DFT results

[DFT-HSE06] monoclinic ZrO2, complex formed by a Ca substitutional on Zr and a N substitutional on O, charge +2, spin 1/2, on the O site with 3 Zr at a mean 2.09 Å, about C1 symmetry, nucleus: Zr with 7 O at 2.04 to 2.32 Å, 3.12 Å from the atom with the most spin (remark: the isotropic part is numerically unsure by about 3 MHz; the isotropic part lacks core polarization): zirconium-91 principal hyperfine coupling (smallest in magnitude) = -12.2 MHz, ⁹¹Zr principal hyperfine coupling constant of intermediate magnitude = -12.4 MHz, largest-magnitude principal value of the ⁹¹Zr hyperfine tensor = -18.9 MHz